Compound  Theory  Remark  Result
Fm-3m SrO(100) on R-3c CaCO3(10-14)  r²SCAN+rVV10 with HSE06 band edges  -  VBO (SrO relative to CaCO₃) 1.51 eV; CBO (SrO relative to CaCO₃) -0.846 eV
GeSe(100) [Pnma] with a Mo(111) [Im3̄m] overlayer  r²SCAN+rVV10  this method failed a lab check: work of separation  W_sep 2.83 J m⁻²
amorphous Si0.6Al0.4O1.8 on GaN  dielectric-dependent PBE0  a learned potential made the glass  calculated band gap of the dielectric 8.71 eV
MgSe(100) [Fm3̄m]/MgTe(112̄0) [P6₃mc] heterojunction  r²SCAN+rVV10 with HSE06 band edges  -  VBO (MgSe relative to MgTe) -0.134 eV; CBO (MgSe relative to MgTe) -0.710 eV